At the DFT (PBEsol) level, the (10-10) surface plane of CoNiAs (cobalt nickel arsenide) (space group P-62m) (5.2 Å thick) shows a surface energy σ of 1.6 J/m2.

At the PET-MAD-S 1.6 (machine-learned potential) level, the (010) surface plane of In3Ga2P5 (indium gallium phosphide) (space group Imm2) (10.1 Å thick) shows a surface energy σ of 0.8 J/m2.

At the SevenNet-l3i5 (machine-learned potential) level, the (110) surface plane of Mg-Y-Ni-Cu compound MgYNiCu (space group F-43m) (9.2 Å thick) shows a surface energy σ of 0.7 J/m2.

According to r2SCAN meta-GGA, the (001) surface plane of Fe-Co-Ni compound FeCo4Ni8 (space group C2/m) (10.1 Å thick) has a surface energy σ of 2.7 J/m2.

According to HSE06 hybrid DFT, the (100) surface plane of MgLaIrSi2 (magnesium lanthanum iridium silicide) (space group I-4m2) (8.2 Å thick) (remark: doubtful: it includes the strain energy of another functional's geometry) has a surface energy σ of 1.5 J/m2.

At the DFT (PBEsol) level, the (110) surface of MgLa2Y (space group P4mm) (10.4 Å film) shows a surface energy σ of 0.9 J/m2.

At the HSE06 hybrid DFT level, the (100) surface of ScInCrF6 (space group C2) (8.7 Å film) shows a surface energy σ of 0.3 J/m2.

According to HSEsol, the (110) surface plane of Ca-Mg-Ag-Ga compound CaMgAgGa (space group F-43m) (7.3 Å thick) (remark: doubtful: it includes the strain energy of another functional's geometry) has a surface energy σ of 0.8 J/m2.

According to WC, the (101) surface plane of La-Pd-Ni compound La4PdNi (space group P4/mcc) (4.7 Å thick) (remark: doubtful: it includes the strain energy of another functional's geometry) has a surface energy σ of 1.0 J/m2.

According to HSE06 hybrid DFT, Ga3N2P(010) (space group Cmc2_1) (8.8 Å thick) has a surface energy σ of 1.2 J/m2.

At the TM level, the (11-20) surface plane of Cr-Ir compound CrIr (space group P-6m2) (9.3 Å thick) shows a surface energy σ of 3.6 J/m2.

According to DFT (PBEsol), double perovskite Sr2IrCuO6(100) (10.6 Å thick) (remark: not the ground state) has a surface energy σ of 1.0 J/m2.

According to DFT (PBEsol), the (100) surface of Mg2HgZn2Te5 (space group Imm2) (8.9 Å film) has a surface energy σ of 0.3 J/m2.

According to vdW-DF2, Pd6BBi2(111) (space group Fm-3m) (4.8 Å thick) (remark: doubtful: it includes the strain energy of another functional's geometry) has a surface energy σ of 0.5 J/m2.

According to SCAN+rVV10, the (010) surface plane of RbKC2 (rubidium potassium carbide) (space group Pnma) (11.4 Å thick) (remark: doubtful: it includes the strain energy of another functional's geometry) has a surface energy σ of 0.3 J/m2.

According to HSE06 hybrid DFT, the (010) surface plane of Mg-Zr-Rh compound MgZrRh (space group Pnma) (9.4 Å thick) (remark: doubtful: it includes the strain energy of another functional's geometry) has a surface energy σ of 1.4 J/m2.

At the r2SCAN meta-GGA level, the (001) surface plane of NaCdAs (sodium cadmium arsenide) (space group Pnma) (8.0 Å thick) shows a surface energy σ of 0.5 J/m2.

According to PET-OMAD-S (machine-learned potential), the (11-20) surface of Zr6InC (space group R-3) (8.5 Å film) has a surface energy σ of 1.6 J/m2.

At the HSE06 hybrid DFT level, GaAl4PAs4(100) (space group Imm2) (4.0 Å thick) shows a surface energy σ of 0.6 J/m2.

At the WC level, the (100) surface plane of Tl2HgSnTe4 (thallium mercury tin telluride) (space group I-42m) (16.8 Å thick) (remark: doubtful: it includes the strain energy of another functional's geometry) shows a surface energy σ of 0.2 J/m2.

At the HSE06 hybrid DFT level, the (010) surface plane of La3Ni4Si2 (lanthanum nickel silicide) (space group C2/m) (8.0 Å thick) (remark: doubtful: it includes the strain energy of another functional's geometry) shows a surface energy σ of 1.4 J/m2.

At the r2SCAN+SOC level, the (100) surface plane of W-Mo compound WMo (space group P4/nmm) (8.9 Å thick) shows a surface energy σ of 3.3 J/m2.

At the PET-OMAD-S (machine-learned potential) level, the (001) surface plane of Mg-In-Bi compound Mg2InBi (space group Pmmn) (10.5 Å thick) shows a surface energy σ of 0.4 J/m2.

At the DFT-LDA level, the (11-20) surface of Ba2SnTe3 (space group P-3m1) (11.9 Å film) (remark: doubtful: it includes the strain energy of another functional's geometry) shows a surface energy σ of 0.5 J/m2.

According to r2SCAN+SOC, the (001) surface plane of Pd-Cu-Zn compound Pd3CuZn (space group Cmcm) (8.1 Å thick) has a surface energy σ of 1.6 J/m2.

According to HSE06 hybrid DFT, the (110) surface plane of Zr-Zn-Al compound Zr4Zn3Al (space group P4/mmm) (8.6 Å thick) (remark: doubtful: it includes the strain energy of another functional's geometry) has a surface energy σ of 1.7 J/m2.

At the SevenNet-l3i5 (machine-learned potential) level, the (001) surface of IrInO4 (space group P2/c) (10.6 Å film) shows a surface energy σ of 1.1 J/m2.

At the DFT-LDA level, the (100) surface plane of AgCd2GaO4 (silver cadmium gallium oxide) (space group I-42m) (5.1 Å thick) (remark: doubtful: it includes the strain energy of another functional's geometry) shows a surface energy σ of 1.3 J/m2.

At the r2SCAN+SOC level, the (010) surface plane of BaRu2Ge2 (barium ruthenium germanide) (space group Fddd) (10.5 Å thick) (remark: doubtful: it includes the strain energy of another functional's geometry) shows a surface energy σ of 1.6 J/m2.

According to r2SCAN meta-GGA, Mg2La3Pt2AuIn(010) (space group Amm2) (13.2 Å thick) has a surface energy σ of 1.2 J/m2.

At the HSE06 hybrid DFT level, the (0001) surface of Mn3Ga4 (space group R-3m) (13.0 Å film) (remark: doubtful: it includes the strain energy of another functional's geometry) shows a surface energy σ of 1.1 J/m2.

According to r2SCAN meta-GGA, the (101) surface plane of Ti-Fe-Ir compound Ti3FeIr2 (space group P4/mmm) (14.0 Å thick) has a surface energy σ of 2.7 J/m2.